Formula, Space group, Case, Theory, Remark, Formation energy [eV]
Ca2HgBr6, C2/m, "neutral Br interstitial, 27-atom cell, from the pure elements", r2SCAN+D3(BJ), doubtful, 1.03
BeZnSn2As4, I-42m, "neutral Zn-on-Sn antisite, 32-atom cell, from the pure elements", PET-OMAD-S+D3(BJ) (machine-learned potential), -, 1.00
Cu2NiCo5, "Pmm2, no. 25", "neutral cobalt vacancy (next to 8 Co and 4 Cu), supercell size: 32 atoms, reference: pure elements", PBEsol, -, 1.62
Zn5Y2Si, "P21/m, no. 11", "neutral oxygen interstitial, supercell size: 32 atoms, reference: pure elements", N12, doubtful: it includes the strain energy of another functional's geometry, -3.19